Simulation summary

r2SCAN meta-GGA gives the (001) surface plane of AgRbS₃ (C2/c) (film thickness 3.5 Å) a calculated direct gap E_g,dir of 2.522 eV.
HSE06 hybrid DFT gives the (100) surface plane of AuAgFr₂Cl₆ (I4/mmm) (film thickness 3.6 Å) a calculated direct gap E_g,dir of 2.560 eV.
r2SCAN+rVV10 gives CoSI (C2/m) a calculated direct gap E_g,dir of 0.656 eV.
HISS+SOC predicts that SnCs₂Cl₃Br (I4mm) has a calculated direct gap E_g,dir of 2.195 eV.